First-principles data

Calculations on the band of the bend of SiH bonded to Ge and two Si (2 modes per cell) at the reacting site before the step Cl* + H* → HCl(g) (at two bonded surface atoms (Ge-Cl and Ge-H)) on otherwise H-covered Si(110) (1.3 nm² cell) with rev-vdW-DF2 yield a harmonic freq. (intensity-weighted avg.) of 601 1/cm.
With DFT (PBEsol), we obtain for the band of the bend of OH bonded to Si (mixed with the Si-O stretch of OH bonded to Si; motion of the slab's own bonds; the higher in wavenumber of 2 such; one mode per cell) at the reacting site before the step O-H* + O-Hf(NEtMe)3* → (O)2Hf(NEtMe)2* + HNEtMe (earlier: Hf(NEtMe)4 binds at O-H and loses NEtMe as HNEtMe) on a-SiO2 terminated by OH at an areal density of 4.1 nm⁻² (slab model with a cell area of 1.5 nm²) (remark: such values missed their lab check in r2SCAN+rVV10; one small patch, and a learned potential made the glass) a harmonic frequency of 1056 1/cm.